| crystal | case | method | remark | result |
|---|---|---|---|---|
| amorphous In-Zn mixed oxide with a molar In-to-Zn ratio of 1:1 | O atom (bonded to 2 In and 3 Zn; to 2 In and 2 Zn without the defect; 3.62 Å from the defect) at an O vacancy with one H 4.1 Å away (charge -1; as H on metal; the missing O was bonded to 2 In and 2 Zn; the metals nearest to the vacant site are Zn at 1.6 Å, In at 1.8 Å, In at 2.5 Å, In at 3.1 Å and Zn at 3.3 Å) | r2SCAN meta-GGA | such values missed their lab check; a learned potential made the glass; metals trap two of the electrons, and in HSE06 such forms are almost never as stable as charge +1 | C_Q (e²qQ/h) of ¹⁷O 0.87 MHz; quadrupolar asymmetry 0.61 |
| amorphous In-Zn mixed oxide with a molar In-to-Zn ratio of 2:1 | O atom (bonded to 3 In; 2.77 Å from the defect) at an O vacancy with one H 2.7 Å away (charge -1; as H on metal; the missing O was bonded to 3 In and 1 Zn; the metals nearest to the vacant site are In at 1.5 Å, In at 2.1 Å, Zn at 2.2 Å, In at 2.4 Å and In at 3.7 Å) | HSE06 on r2SCAN geometries | such values missed their lab check; a learned potential made the glass; it may ionize in a larger cell; metals trap two of the electrons, and in HSE06 such forms are almost never as stable as charge +1 | C_Q (e²qQ/h) of ¹⁷O 4.43 MHz |
| amorphous InGaZnO_x (In/Ga/Zn molar ratio 2/1/2) | O atom (bonded to 1 Ga and 2 Zn; 3.06 Å from the defect) at interstitial H (charge -1; as a hydroxyl; nearest metals Ga at 2.3 Å, Zn at 2.4 Å, In at 2.9 Å, Zn at 3.1 Å and In at 3.3 Å) | HSE06 on r2SCAN geometries | such values missed their lab check; a learned potential made the glass; the structure isn't a minimum in HSE06; metals trap two of the electrons, and in HSE06 such forms are almost never as stable as charge +1; includes a lasting rearrangement of the glass | C_Q (e²qQ/h) of ¹⁷O 4.17 MHz |
| amorphous In-Zn mixed oxide with a molar In-to-Zn ratio of 5:1 | O atom (bonded to 3 In at 2.08 to 2.15 Å), pristine, quenched model 6 | r2SCAN meta-GGA | such values missed their lab check; a learned potential made the glass; the sign means little, as η is near 1 | C_Q (e²qQ/h) of ¹⁷O 2.67 MHz; quadrupolar asymmetry 0.91 |
| amorphous InGaZnO_x (In/Ga/Zn molar ratio 2/1/3) | O atom (bonded to 1 In and 3 Zn; 3.67 Å from the defect) at an O vacancy holding two H (charge 0; as two H on metals; the missing O was bonded to 4 In; nearest metals In at 2.2 Å, In at 2.3 Å, In at 2.4 Å, In at 2.8 Å and Zn at 3.0 Å) | HSE06 on r2SCAN geometries | such values missed their lab check; a learned potential made the glass | C_Q (e²qQ/h) of ¹⁷O -2.63 MHz |
| amorphous InGaZnO_x (In/Ga/Zn molar ratio 4/1/1) | O atom (bonded to 2 In and 1 Zn; to 2 In, 1 Ga and 1 Zn without the defect; 3.16 Å from the defect) at interstitial H (charge +1; as a hydroxyl; nearest metals Ga at 2.7 Å, Ga at 2.7 Å, In at 2.8 Å, In at 2.8 Å and In at 3.0 Å) | r2SCAN meta-GGA | such values missed their lab check; a learned potential made the glass | C_Q (e²qQ/h) of ¹⁷O 4.39 MHz; quadrupolar asymmetry 0.47 |
| amorphous In-Ga mixed oxide with a molar In-to-Ga ratio of 1:5 | O atom (bonded to 1 In and 3 Ga; 3.19 Å from the defect) at an O vacancy (charge 0; the missing O was bonded to 3 Ga; nearest metals Ga at 1.5 Å, Ga at 2.0 Å, Ga at 2.1 Å, In at 3.5 Å and Ga at 3.7 Å) | r2SCAN meta-GGA | such values missed their lab check; a learned potential made the glass | C_Q (e²qQ/h) of ¹⁷O -2.32 MHz; quadrupolar asymmetry 0.83 |
| amorphous Ga-Zn mixed oxide with a molar Ga-to-Zn ratio of 1:1 | O atom (bonded to 2 Ga and 1 Zn; 3.62 Å from the defect) at an O vacancy (charge 0; the missing O was bonded to 3 Ga; nearest metals Ga at 1.6 Å, Ga at 1.7 Å, Ga at 2.4 Å, Zn at 3.0 Å and Zn at 3.4 Å) | r2SCAN meta-GGA | such values missed their lab check; a learned potential made the glass | C_Q (e²qQ/h) of ¹⁷O -3.25 MHz; quadrupolar asymmetry 0.17 |